Calculated properties

## Ni4PdSc5 in P4/mmm
r²SCAN results
a-axis length: 3.174 Å
lattice constant c: 15.93 Å
ρ: 5.856 g/cm^3
average nearest-neighbor distance: 2.739 Å
minimum nearest-neighbour distance: 2.725 Å

## MoV2O6(100) surface in P4_2/mnm, 9.3 Å film
r²SCAN results
mean density of states in a window of roughly ±0.2 eV centred on EF: 0.255 states/eV per atom
spin polarization around the Fermi energy: 99.94 %

## ordered Cd0.5Hg0.5S0.5Se0.5 in Pm, gold-on-cadmium substitution (site 1 of 2), 1 in 8
HSE results
remark: doubtful: it includes the strain energy of another functional's geometry
substitution energy: 2.72 eV

## Hf4SiC2 in Cmcm
r2SCAN+SOC results
mean density of states in a window of roughly ±0.4 eV centred on EF: 0.369 states/eV per atom

## ZnLaF5 in C2/c, neutral lanthanum vacancy defect, 28-atom cell
N12-SX results
remark: doubtful: the moment doesn't fit the electron count, so bands are partly filled on this k-mesh
calculated largest energy gap near the Fermi level: 6.517 eV
calculated highest occupied to lowest unoccupied eigenvalue gap: 0.000 eV
total spin magnetic moment of the cell: 2 Bohr magnetons
largest atomic spin magnetic moment: 0.400 Bohr magnetons

## PbSnPo2 in R-3m, (11-20) surface, 4.6 Å film
PET-MAD-S 1.6 (machine-learned potential) results
specific surface energy: 0.17 J/m^2

## MgS in Pmmn, calcium-on-magnesium substitution (site 2 of 2), 1 in 24
HSE results
calculated largest energy gap near the Fermi level: 4.380 eV
calculated highest occupied to lowest unoccupied eigenvalue gap: 4.380 eV

## HfZr2Ga2 in P4/mbm, Sn substituting for Ga, 1 in 12
MACE-MPA-0 (machine-learned potential) results
substitution energy: 0.27 eV